{"formula": "AlGa10SbP12", "sg": "P1", "xc": "PBEsol+D3", "remark": "doubtful: it includes the strain energy of another functional's geometry", "energy relative to the composition-weighted average of Ga5AlP6 and Ga5SbP6 in their Cm forms [meV atom⁻¹]": 13.75}